Compound; Case; Method; Remark; Distance from Ru to its nearest atom [Å]
interstitially incorporated Ru in amorphous CaMgSi2O6; charge -1 e, most stable site in each amorphous cell, cell-averaged; r²SCAN; "this method missed its lab check; a learned potential made the glass"; 1.97
interstitially incorporated Ru in amorphous TeO2; charge +3 e, most stable site in each amorphous cell, cell-averaged; r²SCAN; "this method missed its lab check; a learned potential made the glass"; 1.96
an extra Ru atom in amorphous SrTiO3; charge +4, mean over cells' lowest sites; r²SCAN; "this method missed its lab check; a learned potential made the glass"; 1.85